| Crystal | Space group | Case | Theory | Result | observed |
|---|---|---|---|---|---|
| α-Nb2C | Pnma, #62 | Ti replacing Nb (site 2 of 2), 1 in 16 | r²SCAN+SOC | density of states within about 0.4 eV of the Fermi energy 0.469 states/eV per atom | - |
| Hf2PdAg3 | P4mm, #99 | - | optPBE-vdW | density of states within about 0.4 eV of the Fermi energy 0.444 states/eV per atom | - |
| HfTa3C4 | Cmmm | - | LDA | density of states within about 0.4 eV of the Fermi energy 0.294 states/eV per atom | - |
| BaSrPd2Zn2 | P-3m1, #164 | - | MS-PBEl | density of states within about 0.4 eV of the Fermi energy 0.412 states/eV per atom | - |
| L12 Pd3Fe | - | - | r²SCAN | density of states within about 0.4 eV of the Fermi energy 0.729 states/eV per atom; spin polarization around the Fermi energy -48.82 %; maximum atom-resolved spin moment 3.487 μB | ordered moment 2.73 μB (Cu3Au type, for Fe, 300 K, neutron diffraction and magnetization) |
| anti-Th3P4-type Gd4Sb3 | - | Sn replacing Sb, 1 in 12 | SOGGA | density of states within about 0.4 eV of the Fermi energy 2.653 states/eV per atom; spin polarization around the Fermi energy -72.25 %; total spin moment m_s of the cell 119.9 μB; maximum atom-resolved spin moment 6.965 μB | - |
| Bi3S4 | C2/m, #12 | - | r²SCAN+D3(BJ) | density of states within about 0.4 eV of the Fermi energy 0.269 states/eV per atom | - |
| La2Pd4ZnAl3 | C222, #21 | Ba replacing La, 1 in 8 | vdW-DF2 | density of states within about 0.4 eV of the Fermi energy 0.679 states/eV per atom | - |
| Sc4Ir2Pt | R-3m, #166 | - | MS2 | density of states within about 0.4 eV of the Fermi energy 0.505 states/eV per atom | - |
| FeAlGe | I4mm, #107 | Sb replacing Ge, 1 in 9 | mBEEF | density of states within about 0.4 eV of the Fermi energy 0.181 states/eV per atom; spin polarization around the Fermi energy 94.65 %; total spin moment m_s of the cell 10 μB; maximum atom-resolved spin moment 1.366 μB | - |
| ZrWN2 | P-6m2 | - | HISS | density of states within about 0.4 eV of the Fermi energy 0.282 states/eV per atom | - |
| D03 Fe3Ga | Fm-3m, #225 | Ni replacing Fe (next to 8 Fe), 1 in 24 | r²SCAN+rVV10 | density of states within about 0.4 eV of the Fermi energy 0.789 states/eV per atom; spin polarization around the Fermi energy -57.42 %; total spin moment m_s of the cell 58.77 μB; maximum atom-resolved spin moment 2.713 μB | - |